transition-state theory on optB88-vdW//r²SCAN+rVV10 gives the reaction O-[C3H9Si]* + TiBr4 → O-TiBr3* + [C3H9Si]Br at a full inhibitor layer of (dimethylamino)trimethylsilane (bound by SiMe3(NMe2) + H* → SiC3H9* + C2H7N; 2.8 per nm²), less one molecule per cell, on amorphous SiO2 with 4.1 OH/nm² (1.45 nm² slab cell, gas phase at 10 Pa) (remark: not checked against measurements; one patch of a glass that a learned potential made; the slab has a lower form; with estimated vibrations) a log10 of the net turnover frequency in s⁻¹ at 250 °C, neglecting competing reactions of -14.0, a log10 of the net turnover frequency in s⁻¹ at 400 °C, neglecting competing reactions of -11.0 and a log10 of the net turnover frequency in s⁻¹ at 550 °C, neglecting competing reactions of -9.0.
transition-state theory on optB88-vdW//r²SCAN+rVV10 gives the reaction HfCl4 → HfCl3* + Cl* at a full inhibitor layer of butyl(dimethylamino)dimethylsilane (bound by SiMe2(nBu)(NMe2) + H* → SiC6H15* + C2H7N; 2.5 per nm²), less one molecule per cell, on amorphous HfO2 with 6.7 OH/nm² (1.19 nm² slab cell, gas phase at 10 Pa) (remark: not checked against measurements; an unconfirmed saddle; one patch of a glass that a learned potential made; the product can fall back, so it assumes a further step that takes 1 s; with estimated vibrations) a log10 of the net turnover frequency in s⁻¹ at 150 °C, neglecting competing reactions of -7.4, a log10 of the net turnover frequency in s⁻¹ at 250 °C, neglecting competing reactions of -5.9 and a log10 of the net turnover frequency in s⁻¹ at 350 °C, neglecting competing reactions of -5.5.
transition-state theory on optB88-vdW//r²SCAN+rVV10 predicts that the reaction Hf(NMe2)4 → C8H23HfN4* + H* (by C-H scission; Hf(NMe2)4 = tetrakis(dimethylamido)hafnium) at a full inhibitor layer of octylphosphonic acid (bound by OctPO3H2 → PC8H18O3* + ½ H2; 5.4 per nm²) on clean Cu(111) surface (1.48 nm² slab cell, gas phase at 10 Pa) (remark: not checked against measurements; a structure isn't fully relaxed; a surface atom is drawn up, over an unknown barrier; from a constrained structure, not a true saddle; its electronic state is in doubt; the final products' energy is unknown; the inhibitors move aside, over an unknown barrier; with estimated vibrations) has a log10 of the net turnover frequency in s⁻¹ at 150 °C, neglecting competing reactions of -56.4, a log10 of the net turnover frequency in s⁻¹ at 250 °C, neglecting competing reactions of -46.7 and a log10 of the net turnover frequency in s⁻¹ at 350 °C, neglecting competing reactions of -40.0.
transition-state theory on r²SCAN+rVV10 gives the reaction C6H9* + H2O → BuCCH + OH* at a full inhibitor layer of 1-hexyne (bound by BuCCH → C6H9* + ½ H2; 5.4 per nm²) on clean W(110) surface (1.48 nm² slab cell, gas phase at 10 Pa) (remark: this method missed its lab check on layers' densities and losses; the loss may only thin the layer; with estimated vibrations) a log10 of the net turnover frequency in s⁻¹ at 150 °C, neglecting competing reactions of -32.1, a log10 of the net turnover frequency in s⁻¹ at 250 °C, neglecting competing reactions of -22.0, a log10 of the net turnover frequency in s⁻¹ at 350 °C, neglecting competing reactions of -15.9 and a log10 of the net turnover frequency in s⁻¹ at 450 °C, neglecting competing reactions of -12.5.
transition-state theory on r²SCAN+rVV10 predicts that the reaction [C8H17S]* + Ru(tmm)(CO)3 → [C8H17S]Ru(tmm)(CO)2* + CO (Ru(tmm)(CO)3 = tricarbonyl(trimethylenemethane)ruthenium) at a full inhibitor layer of 1-octanethiol (bound by OctSH → C8H17S* + ½ H2; 5.6 per nm²), less one molecule per cell, on bare (100) face of TiN (1.78 nm² slab cell, gas phase at 10 Pa) (remark: not checked against measurements; from a constrained structure, not a true saddle; its electronic state is in doubt; the final products' energy is unknown; the reference layer relaxed to a lower form; with estimated vibrations) has a log10 of the net turnover frequency in s⁻¹ at 150 °C, neglecting competing reactions of -36.2, a log10 of the net turnover frequency in s⁻¹ at 250 °C, neglecting competing reactions of -29.7 and a log10 of the net turnover frequency in s⁻¹ at 350 °C, neglecting competing reactions of -25.3.
transition-state theory on rev-vdW-DF2//r²SCAN+rVV10 gives the reaction Ru(acac)2(CO)2 → Ru(acac)2(CO)* + CO* (Ru(acac)2(CO)2 = bis(acetylacetonato)dicarbonylruthenium) at a full inhibitor layer of bis(dimethylamino)dimethylsilane (bound by SiMe2(NMe2)2 → SiC6H17N2* + ½ H2; 1.9 per nm²) on clean Ru(0001) surface (1.57 nm² slab cell, gas phase at 10 Pa) (remark: not checked against measurements; from a constrained structure, not a true saddle; the inhibitors move aside, over an unknown barrier; the top may be a constrained point on the way into the layer; the top may be too high; with estimated vibrations) a log10 of the net turnover frequency in s⁻¹ at 150 °C, neglecting competing reactions of -19.0, a log10 of the net turnover frequency in s⁻¹ at 250 °C, neglecting competing reactions of -16.0 and a log10 of the net turnover frequency in s⁻¹ at 350 °C, neglecting competing reactions of -14.3.
transition-state theory on HSE06-D3(BJ)//r²SCAN+rVV10 predicts that the reaction [C6H5FN]* + MoCl5 → Cl* + [C6H5FN]MoCl4 at a full inhibitor layer of FC6H4NH2 (bound by FC6H4NH2 + OH* → C6H5NF* + H2O; 3.6 per nm²), less one molecule per cell, on amorphous Al2O3 with 7.2 OH/nm² (1.11 nm² slab cell, gas phase at 10 Pa) (remark: not checked against measurements; from a constrained structure, not a true saddle; one patch of a glass that a learned potential made; the products lie above the transition state; the separated products may be too high; the slab has a lower form; with estimated vibrations) has a log10 of the net turnover frequency in s⁻¹ at 250 °C, neglecting competing reactions of 3.0, a log10 of the net turnover frequency in s⁻¹ at 400 °C, neglecting competing reactions of 2.7 and a log10 of the net turnover frequency in s⁻¹ at 550 °C, neglecting competing reactions of 1.9.